Calculated properties

According to HSE06, tetragonal GaAl₄As₅ (I4̄) has a computed bandgap of 2.1 eV.
According to HSE06, trigonal Sn₃TeSe₂ (P3m1) (remark: without spin-orbit coupling) has a computed bandgap of 0.2 eV.
According to HSE06, (NH4)2K10NaZn6RhF28 (P1) has a computed bandgap of 4.6 eV.
At the HSE06 level, Tl4Ge8S3 (P-3m1) shows a computed bandgap of 0.0 eV.
According to r²SCAN, hexagonal La₂Ti₄O₁₁ (P6₃) has a computed bandgap of 2.7 eV.
According to HSE06, cubic magnesium nitride (Ia3̄) has a computed bandgap of 2.8 eV. Experimentally, it has a band gap of 2.8 eV (anti-bixbyite).
According to r²SCAN+D4, trigonal Cd₂Te₃I₂Br₂ (P3̄m1) has a computed bandgap of 0.7 eV.
At the HSE06 level, rhombohedral TlBiO₃ (R3c) shows a computed bandgap of 2.8 eV.